First-principles data

We ran HSEsol on CN₅Nb₂Ti₄(100) in C2/m, #12 (film 4.5 angstroms in thickness) (remark: doubtful: it includes the strain energy of another functional's geometry) and found that its surface formation energy is 2.97 J m-2.

We ran PBEsol on neutral v_Sc in YSc₂Pt₉ intermetallic in P4/mmm, #123 (24-site supercell, all Δμ = 0 relative to the elemental phases) and found that its E_form is 5.64 eV.

We ran r²SCAN on Zr_Ca (12-fold site) in Ca₃Zn₂Ga₉ intermetallic in C2/m, #12 (1 of 6 replaced) and found that its average DOS within approximately ±0.4 eV of the Fermi level is 0.298 states/eV per atom.

When FeCo₃Ga₂ intermetallic in P4/mmm, #123 is calculated with LDA, the net spin moment is 0.85 μB per atom.

We ran HSE06 on the (101) surface of Nb3Si2 in P4/mbm (6.2 Å film) and found that its work function is 3.78 eV.

We ran r²SCAN on Fe₄Ge₅La₄Si₃ in Cm, #8 and found that its E_f is -0.50 eV/atom.

When Pd₆Ga₈Al intermetallic in R3̄, #148 is calculated with vdW-DF-cx, the average DOS within approximately ±0.4 eV of the Fermi level is 0.254 states/eV per atom.

When Ga_B in barium platinum boride (Ba₃Pt₇B₂) in C2/m, #12 (1 of 6 replaced) is calculated with r2SCAN+SOC, the average DOS within approximately ±0.4 eV of the Fermi level is 0.287 states/eV per atom.